Simulation summary

MoCaBa2O6 (space group C2/m), neutral oxygen monovacancy (5-fold site), 30-atom simulation cell
functional: r2SCAN
largest atomic spin magnetic moment: 0.502 μ_B

Cu2SnSiF12 (space group P-1)
functional: B3PW91
largest atomic spin magnetic moment: 0.860 μ_B

NpOI (space group P4/nmm)
functional: LDA+U
largest atomic spin magnetic moment: 3.386 μ_B

Ba2ZrTiN4 (space group P4mm), C substituting for N (next to 1 Zr), 1 in 16
functional: mBEEF
largest atomic spin magnetic moment: 0.330 μ_B

rubidium hexafluororuthenate(V) (space group R-3m)
functional: r2SCAN+D3(BJ)-ATM
largest atomic spin magnetic moment: 1.825 μ_B

HgMnK2Cl6 (space group P-1)
functional: TASK
remark: not the ground state
largest atomic spin magnetic moment: 4.603 μ_B

TiK2F5 (100) (space group Immm), d_slab = 8.0 Å
functional: r2SCAN
largest atomic spin magnetic moment: 0.795 μ_B

Cr7Se8 (space group C2/m)
functional: HSE06
largest atomic spin magnetic moment: 3.530 μ_B